First-principles data

compound  symmetry  case  functional  result
PdPtFe₅Mn  Amm2  Ni_Pt, 1 in 4  DFT-PBEsol  average DOS within approximately ±0.4 eV of the Fermi level 0.966 states/eV per atom; spin polarization near the Fermi level -28.13 %; M_tot per cell 70.3 μ_B; maximum atom-resolved spin moment 3.235 μ_B
Cu₄Ba₃P₄  P3̄m1  -  r2SCAN+SOC  average DOS within approximately ±0.4 eV of the Fermi level 0.405 states/eV per atom